First-principles data

crystal; system; theory; remark; shortest Zn–O bond length [Å]; longest Zn-O bond distance [Å]; Zn–S(ads) bond length [Å]
hydroxylated wurtzite ZnO(0001) (5.6 bridging OH/nm²); "surface Zn atom (bonded to 3 O, and to S of the adsorbate; 1.3 Å below the adsorbate-free surface's top heavy atom) beside intact adsorbed EtSH, surface concentration Γ = 0.92 nm⁻²"; r2SCAN+rVV10; "the slab has an unscreened polarization field; at best metastable, as a reacted form is lower; a bond of the surface opens"; 1.93; 1.97; 2.44